Simulation summary

With rev-vdW-DF2, we obtain for Al(N(CH$_3$)$_2$)2F → Al(N(CH$_3$)$_2$)F + N(CH$_3$)$_2$ (all species adsorbed, Ni$_2$Al$_3$(10$\bar{1}$1), Al termination) (remark: this method missed its lab check) a forward barrier E$_a$,fwd, referenced to the adsorbed reactant of 0.88 eV and a transition-state energy referenced to the vapour-phase reactant of -2.46 eV.

With HSE, we obtain for a Cu–Sn defect pair (Cu$_\text{i}$–Sn$_\text{Hf}$) in m-hafnium dioxide (charge 0, spin 1/2, about C1 symmetry, nucleus: Hf with 7 O at 2.02 to 2.26 Å, 3.91 Å from the atom with the most spin) (remark: hardly checked against measurements for such a metal; this charge is never the stable one; the isotropic part lacks core polarization) a hafnium-177 hyperfine interaction tensor eigenvalue closest to zero of 6.59 MHz, a ¹⁷⁷Hf A-tensor eigenvalue of intermediate magnitude of 6.93 MHz and a largest-magnitude principal value of the ¹⁷⁷Hf hyperfine tensor of 9.38 MHz.

With HSE06-D3(BJ)//r2SCAN+rVV10 with a ωB97M-V cluster correction, we obtain for the reaction Ge2H5* + H* → GeH2* + GeH4(g) (elimination from an adsorbed fragment; the group's GeH3 leaves with the other site's H, and its Ge atom bonds to that site) at two bonded surface atoms (Si-Ge2H5 and Si-H) on Si(110) slab with the remaining surface sites capped by H atoms (lateral cell size 1.25 nm²) (remark: not checked against measurements; a higher saddle may lie on the way; the saddle covers only part of the step) an activation energy of 2.90 eV and a reverse activation energy relative to the adsorbed products of 1.11 eV.

With HISS, we obtain for Hf-site Ge (GeHf) in ordered Hf$_{0.5}$Zr$_{0.5}$O$_2$ in Pc (μ$_{tot}$(q = 0) = 0 μB, μ$_{tot}$(q = -1) = 1 μB) (remark: one charge is never the lowest (negative U); one vibration describes it poorly; the host also self-traps holes; such values missed their lab check) a PL FWHM (0 K, hole capture, initial charge -1) of 0.48 eV.

With rev-vdW-DF2, we obtain for CH3CHOH adsorbed on Mo(110) precovered with 1.1 PhMe per nm² (lateral cell area: 1.75 nm²) (remark: this method missed its lab check on clean surfaces; the clean surface's cell may differ in width) a change in adsorption energy relative to the clean surface (positive = weaker binding) of 0.07 eV.

Calculations on Ge-site Ru (RuGe) in rutile germanium oxide in P4$_2$/mnm (charge 0, spin 1, about D2h symmetry, nucleus: O with 3 Ge at 1.87 to 1.92 Å, 3.46 Å from the atom with the most spin, mean of 4 alike) with r2SCAN on HSE06 geometries yield a C$_Q$(¹⁷O) of 7.82 MHz and a net spin within the atom's Voronoi cell of 0.002 electrons.

Calculations on vacancy-compensated Nd-doped Pca2₁ HfO$_2$, Nd on 6.25% of cation sites and vacancies on 1.56% of O sites (in-plane lattice fixed to the polar phase's (001) plane at -2% biaxial strain, most stable orientation of this phase, one Hf$_{30}$Nd$_2$O$_{63}$ special quasirandom structure) with GGA-PBEsol (remark: not checked against measurements) yield a short lattice constant of the pseudocubic cell of 4.940 Å, a second-longest pseudocubic lattice parameter of 5.149 Å and a longest pseudocubic lattice parameter of 5.275 Å.

With HSE, we obtain for Al-site Zn (ZnAl) in wurtzite aluminium nitride (charge 0, spin 1/2, about C3v symmetry, nucleus: Al with 4 N at 1.89 to 1.90 Å, 2.89 Å from the atom with the most spin) (remark: the isotropic part lacks core polarization) a smallest-magnitude principal component of A(²⁷Al) of 6.12 MHz, an intermediate-magnitude principal value of the ²⁷Al hyperfine tensor of 6.12 MHz and a ²⁷Al principal hyperfine constant A$_{ii}$ (largest in magnitude) of 7.31 MHz.

Calculations on an O atom (bonded to 4 Zn; 3.81 Å from the defect) at interstitial H (charge -1; as a hydroxyl; nearest metals Zn at 2.3 Å, Zn at 2.3 Å, Zn at 2.6 Å, In at 2.6 Å and In at 2.6 Å) in amorphous In-Zn-O with In:Zn = 1:5 with HSE06 on r2SCAN geometries (remark: such values missed their lab check; a learned potential made the glass; metals trap two of the electrons, and in HSE06 such forms are almost never as stable as charge +1; the sign means little, as η is near 1) yield a C_Q(¹⁷O) of -2.21 MHz.

Calculations on B on Si's site next to Sc on Si's site in 4H-SiC in P63mc (in its lowest form at each charge) with DD-r2SCAN (remark: not checked against measurements) yield a min eig(P$_{ij}$), elastic dipole tensor, q = -1, E$_F$ − E$_{VBM}$ = 0 (positive for expansion) of 0.8 eV, a middle eigenvalue of the elastic dipole tensor, charge state -1, E$_F$ at the valence band maximum (positive for lattice expansion) of 5.0 eV and a P$_1$ in the -1 charge state for E$_F$ = E$_v$ (elastic dipole principal values ordered P$_1$ ≥ P$_2$ ≥ P$_3$, positive for dilatation of the crystal) of 5.8 eV.

With r2SCAN+rVV10, we obtain for MoF$_6$(ads) on clean Al(111) (adsorbed without dissociation, 0.91/nm²) (remark: at best metastable, as a reacted form is lower in r2SCAN+rVV10; some Bader basins are ill defined) a q$_{ads}$ (Bader, net) of -1.95 e.

Calculations on wurtzite AlN alloyed with Zn and Si at 16.7% and 16.7% of the cation sites, respectively (Al$_{32}$Zn$_8$Si$_8$N$_{48}$ SQS (one configuration), (0001) film strained biaxially by +2%, homogeneous +P to -P or reverse switching through the layered hexagonal structure) with GGA-PBEsol (remark: not checked against measurements) yield a polarisation switching barrier of 343.2 meV per formula unit, an energy offset of the reversed-polarization state from the starting state, without dopant migration of -0.1 meV per formula unit and a P$_s$ along c (ΔP/2) of 128.4 μC/cm2.